Computed values

Sn4GaInNa2 in P21, monoclinic
functional: HSE
theoretical Eg (direct): 0.62 eV

Zr2AsSe in P4/mmm, tetragonal
functional: r²SCAN
ρ: 6.84 g/cm3
decomposition energy (negative if stable): 218 meV/atom
E_coh: 5.42 eV atom⁻¹
electronic DOS g(EF): 0.64 per eV per atom

Os2O3Br4 in Pmmm, orthorhombic
functional: vdW-DF-cx
V/N: 20.6 Å³/atom

Al4Si in I4/m, tetragonal
functional: G0W0 from r2SCAN
excited-electron lifetime at 2 eV from one-shot GW: 13.8 fs
hot-electron inelastic mean free path at 2 eV calculated with G0W0: 19.4 nm
hot-electron inelastic mean free path at 5 eV calculated with G0W0: 4.0 nm
G0W0 quasiparticle lifetime of holes 2 eV below the Fermi level: 10.1 fs
G0W0 hole inelastic mean free path at 2 eV: 12.3 nm

SrSiTeO6 in P312, trigonal
functional: r²SCAN
high-frequency dielectric constant: 3.12
lowest optical phonon frequency ω_opt(Γ): 128 1/cm
top of the phonon spectrum at Γ with the LO–TO correction applied: 826 1/cm

HfCaGe2S6 in R3, rhombohedral
functional: r²SCAN
G-modulus: 15 GPa
Young's modulus: 38 GPa

DyZrB4 in P6/mmm, (11-24) surface
functional: r²SCAN
surface energy γ: 2.63 J m⁻²

MgSi3C2N2 in Pmn21
functional: r²SCAN
G-modulus: 141 GPa
Young's modulus: 345 GPa